crystal, symmetry, system, method, remark, ionization potential [eV], experiment
double perovskite Ba2CdTeO6(110) surface, -, 5.9 Å film, r²SCAN, -, 5.77, -
KZrSe2F(010) surface, P21/m, 3.8 Å film, r²SCAN, -, 6.12, -
scheelite YNbO4(101) surface, -, 9.3 Å film, HSE12s, -, 6.67, -
Sn3Ge4(001) surface, C2/m, "12.8 Å film, hydrogen-capped", HISS, doubtful: this k-mesh is coarse for a metal, 4.86, -
In4Se3S, Pm, "free-standing 2D crystal, 2 layers", HSE12, doubtful, 6.35, -
WMo2S5Te, Cm, "free-standing 2D crystal, 1 layer", MGGAC, doubtful, 5.58, -
ilmenite-type SnTiO3, R-3, "free-standing 2D crystal, 1 layer", rVV10+U, -, 5.59, -
NaPSe3(010) surface, C2/m, 15.3 Å film, GAM, -, 4.35, -
RbGaP(010) surface, C2/m, 7.9 Å film, N12-SX, -, 2.41, -
InGaTe2, P3m1, "free-standing 2D crystal, 2 layers", HSEsol, doubtful: this k-mesh is coarse for a metal, 5.39, -
SrO3, Aea2, "(100) surface, 11.7 Å film", r²SCAN, -, 4.30, -
InGeTe3, R-3, "sheet, 1 layer", HSEsol, -, 5.72, -
15R-ZnS(11-20) surface, -, 3.8 Å film, LDA, -, 6.23, ZnS (phase not stated): ionisation energy = 7.5 eV (photothreshold)
AgCuAl2Se4(100) surface, I-42m, 11.2 Å film, r2SCAN+D3(BJ), -, 5.71, -
CsMgBi(100) surface, P4/nmm, 7.5 Å film, BLYP+D3(BJ), -, 2.59, -
Zn3S2Te(11-20) surface, P3m1, 7.9 Å film, GGA-PBEsol, -, 5.52, -
Mo4S5Se2Te, Pm, "free-standing 2D crystal, 2 layers", LDA, doubtful, 4.81, -
Mn2TiS4, Cm, "(010) surface, 4.8 Å film", r²SCAN, doubtful, 5.57, -
InAl4N5, I-4, "(100) surface, 10.6 Å film", r²SCAN, -, 5.99, -
orthorhombic Sb2S3, -, "free-standing 2D crystal, 1 layer", rev-vdW-DF2, -, 5.61, -
AlSb(100) surface, P42/mnm, 11.2 Å film, HISS+SOC, -, 5.37, AlSb (F-43m): ionisation energy = 5.2 eV
TlCdF2Br, P4mm, "free-standing 2D crystal, 1 layer", rev-vdW-DF2, doubtful, 2.99, -
Rb2AgAuH6, I4/mmm, "(100) surface, 8.7 Å film", LAK, -, 4.96, -
CdSbP(100) surface, C2, 4.4 Å film, MS0, -, 4.68, -
Hf2Zr2S7Se, Cm, "sheet, 1 layer", HSE12, "doubtful: the k-mesh, or the interpolation on it, may be too coarse", 7.02, -
Sr2ScO3F(100) surface, P4/nmm, 6.0 Å film, r²SCAN, -, 4.05, -
TaTi2O6(001) surface, P42/mnm, 8.9 Å film, PBEsol+SOC, -, 3.63, -
AgBiOSe(101) surface, P4/nmm, 3.7 Å film, HSEsol+SOC, -, 4.93, -
Y2Cu2O5(010) surface, C2/m, 3.9 Å film, GGA-PBEsol, -, 4.83, -
Cd2HgZn2S5(010) surface, Cm, 7.9 Å film, HSEsol, -, 6.56, -
TeSe2, -, "S substituting for Se in a sheet, 1 in 24", GGA-PBEsol, -, 5.57, -
ZrO2(110) surface, Pca21, 10.9 Å film, r²SCAN, -, 5.88, -